Calculated properties

- ZnSnPAs in I212121: HSE06 crystallographic density Dx 4.994 g/cm3, ⟨dNN⟩ 2.456 Å, unit-cell edge length a 5.759 Å, b 5.786 Å, unit-cell parameter c 11.58 Å, average distance d_avg from Zn to the 4 nearest atoms 2.442 Å